Computed values

At the DFT-r2SCAN level, Ga5Rh3Ca2 (Ibam, no. 72) shows an Im ε_inter at ħω = 0.5 eV of 85, an Im ε_inter at ħω = 0.75 eV of 43, an Im ε_inter at ħω = 1 eV of 27, an Im ε_inter at ħω = 1.25 eV of 23, an Im ε_inter at ħω = 1.5 eV of 23 and an Im ε_inter at ħω = 2 eV of 17.